## strontium hexafluorozirconate in Fm3̄m, No. 225
PBE0 results
cell volume per atom: 21.8 Å^3/atom

## magnesium acetylide in C2/c, No. 15
r²SCAN results
cell volume per atom: 16.0 Å^3/atom

## UPdGa₅ in P4/mmm, No. 123
r²SCAN results
cell volume per atom: 18.4 Å^3/atom

## Y₂Fe₂Co₉Ni₆ in R3̄m, No. 166
r²SCAN results
cell volume per atom: 12.6 Å^3/atom